CaMgZn (P-62m) / DFT-r2SCAN / Re ε$_r$ at 633 nm wavelength -10 / imaginary part of the dielectric constant at a wavelength of 633 nm 13
barium platinum phosphide (Ba$_{12}$Pt$_5$P) (C2/m) / r²SCAN+rVV10 / Fermi-level density of states 0.64 per eV per atom
Hf-Pd compound HfPd$_8$ (I4/mmm) / DFT-r2SCAN / 5d-projected electron count per Hf site in the occupied bands 2.6 / occupied Hf 5d band center relative to the Fermi level -3.16 eV / 4d-projected electron count per Pd site in the occupied bands 9.3 / occupied Pd 4d band center relative to the Fermi level -2.64 eV
Ho3Co4Ge13 (Pm-3n) / DFT-r2SCAN / 4p-projected electron count per Ge site in the occupied bands 2.6 / occupied Ge 4p band center relative to the Fermi level -3.76 eV
CuAuGa2Te4 (I-42m) / r²SCAN+rVV10 / reflectance at 450 nm 35 % / reflectance at 550 nm 32 % / reflectance at 633 nm 31 % / reflectance at 650 nm 31 %
Sc-In compound Sc$_4$In (I4/mmm) / DFT-r2SCAN / antiferromagnetic ordering temperature 235 K / T$_{MFA}$ 584 K / θ$_{CW}$ 498 K
C$_{12}$H$_{12}$CdO$_6$ (C2/c) / r²SCAN+rVV10 / ratio of bulk to shear moduli (K/G) 2.16 / speed of sound (longitudinal) 3.63 km s⁻¹ / shear sound velocity 1.94 km s⁻¹ / average sound speed v$_{avg}$ 2.17 km s⁻¹ / Debye temperature 306 K / κ$_{ph}$,min 0.94 W m-1 K-1
PbNi(SeO4)2 (R-3) / DFT-HSE06 / calculated smallest direct gap 5.11 eV / calculated fundamental gap including spin–orbit effects 4.64 eV
AsCrO$_3$ScSr$_2$ (P4/nmm) / DFT-r2SCAN / logarithmic volume derivative of the magnetic moment 0.60 / bulk modulus −V(∂P/∂V) 87.5 GPa
cobalt gallium aluminum sulfide (CoGaAlS$_4$) (P4$_1$22) / DFT-HSE06 / calculated smallest direct gap 2.27 eV
potassium calcium tin telluride (K$_2$CaSnTe$_4$) (I$\bar{4}$2m) / r²SCAN+rVV10 / energy above hull (E$_{hull}$) 31 meV/atom / cohesive energy 3.27 eV per atom / crystal density 4.42 g/cm³ / formation enthalpy with spin-orbit coupling -1.075 eV per atom
calcium plutonium palladium phosphide (CaPuPd$_2$P$_2$) (P$\bar{3}$m1) / DFT-r2SCAN / average volume per atom 19.5 A^3/atom
W-Cr-Ir compound WCr$_3$Ir$_4$ (I4/mmm) / DFT-r2SCAN / density of states at the Fermi level with spin-orbit coupling 0.76 per eV per atom / cohesive energy with SOC 5.70 eV per atom
In$_8$S$_3$Te$_{12}$ (C2/c) / r²SCAN+rVV10 / distance between the nearest indium and sulfur atoms 2.49 Å / distance between the nearest indium and tellurium atoms 2.75 Å
Ti-Cu-In compound Ti$_{12}$CuIn$_3$ (P4/mmm) / DFT-r2SCAN / 3d-projected electron count per Ti site in the occupied bands 2.9 / occupied Ti 3d band center relative to the Fermi level -1.36 eV / 3d-projected electron count per Cu site in the occupied bands 9.6 / occupied Cu 3d band center relative to the Fermi level -3.26 eV / 5s-projected electron count per In site in the occupied bands 1.2 / occupied In 5s band center relative to the Fermi level -6.39 eV
Ba2BiSbS5 (Cmc21) / r²SCAN+rVV10 / mean Bader atomic volume of barium 26.7 Å3 / mean Bader atomic volume of bismuth 22.8 Å3 / mean Bader atomic volume of antimony 23.4 Å3 / mean Bader atomic volume of sulfur 30.3 Å3